DFT results

When an O atom (bonded to 1 In, 1 Ga and 1 Zn; 3.16 Å from the defect) at interstitial H (charge +1; as a hydroxyl; nearest metals Ga at 2.4 Å, Ga at 2.7 Å, Zn at 2.7 Å, Ga at 2.8 Å and Ga at 3.2 Å) in amorphous InGaZnO4 (a-InGaZnO4) is calculated with DFT-r2SCAN (remark: not checked against measurements; a learned potential made the glass; includes a lasting rearrangement of the glass; without the cell's charged background, about 0.2 eV higher per unit of positive charge; with the core hole its sign may differ), the O 1s binding energy shift in the initial-state approximation, relative to the O mean in the pristine film is 0.23 eV and the initial-state O 1s core-level binding energy shift relative to the same atom in the defect-free structure is 0.25 eV.